DFT results

[DFT-r2SCAN] Ba3MgIrO6 (space group R-3c): electron mass (in the ab plane) = 14 m_e, electron mass (along c) = 2.5 m_e
[r2SCAN+rVV10] C14H17N3O2 (space group P-1): electron mass (at 10° from the normal to the ab plane) = 12 m_e, electron mass (at 20° from the normal to the ac plane) = 16 m_e
[r2SCAN+rVV10] YBiTe3 (space group R3m): electron mass (in the ab plane) = 0.76 m_e, electron mass (along c) = 0.96 m_e
[DFT-r2SCAN] Li4ZnN3H3 (space group Imm2): electron mass (along a) = 0.27 m_e, electron mass (along b) = 0.48 m_e, electron mass (along c) = 0.51 m_e
[r2SCAN+rVV10] TlNdTe2 (space group R-3m): electron mass (in the ab plane) = 0.40 m_e, electron mass (along c) = 3.3 m_e
[DFT-r2SCAN] Tb2S3 (space group Pnma): electron mass (along b) = 0.37 m_e, electron mass (along c) = 0.48 m_e, electron mass (along a) = 0.57 m_e
[r2SCAN+U] TiNb3O6 (space group R-3): electron mass (in the ab plane) = 3.4 m_e, electron mass (along c) = 4.2 m_e
[DFT-r2SCAN] SmMoO4Br (space group P-1): electron mass (at 16° from the normal to the ab plane) = 1.1 m_e, electron mass (at 9° from the normal to the ac plane) = 1.6 m_e, electron mass (at 10° from a) = 1.8 m_e
[r2SCAN+U] FePtGaO6 (space group P-31c): electron mass (in the ab plane) = 1.8 m_e, electron mass (along c) = 8.1 m_e
[DFT-r2SCAN] CsKRhF6 (space group P312): electron mass (in the ab plane) = 33 m_e, electron mass (along c) = 21 m_e
[DFT-r2SCAN] SrTi(PO4)2 (space group C2/m): electron mass (along b) = 1.2 m_e, electron mass (at 2° from c) = 23 m_e
[r2SCAN+rVV10] C29H33BNO2P (space group P1): electron mass (at 20° from the normal to the ac plane) = 2.5 m_e, electron mass (at 19° from c) = 4.8 m_e, electron mass (at 21° from [1−11]) = 8.8 m_e
[r2SCAN+rVV10] K3ScSb2S6 (space group C2/m): electron mass (along a) = 0.41 m_e, electron mass (along b) = 0.43 m_e, electron mass (normal to the ab plane) = 28 m_e
[r2SCAN+U] CaMn(SeO4)2 (space group R-3): electron mass (in the ab plane) = 0.45 m_e, electron mass (along c) = 0.55 m_e
[DFT-r2SCAN] Ba3TiSn2O9 (space group P-3m1): electron mass (in the ab plane) = 0.66 m_e, electron mass (along c) = 0.78 m_e
[DFT-r2SCAN] SrCuAlSe3 (space group P21/m): electron mass (along b) = 0.37 m_e, electron mass (at 14° from [101]) = 0.78 m_e, electron mass (at 10° from [10−1]) = 1.5 m_e